Computed values

InGaZnO₄ (amorphous, low density, 5.53 g/cm³), O atom (neighbours Ga at 1.84 Å (which has 4 O), Zn at 1.96 Å (4 O), In at 2.15 Å (5 O)), defect-free, quenched sample 4, 1 eV broadening, energy scale calibrated to ZnO's measured peak; r2SCAN with a full core hole (remark: not checked against measurements; a learned potential made the glass); peak cross-section of the O K-edge absorption (1st of 4 peaks): 1.13 Mb; peak cross-section of the O K-edge absorption (2nd of 4 peaks): 0.77 Mb; peak cross-section of the O K-edge absorption (3rd of 4 peaks): 0.53 Mb; peak cross-section of the O K-edge absorption (4th of 4 peaks): 0.46 Mb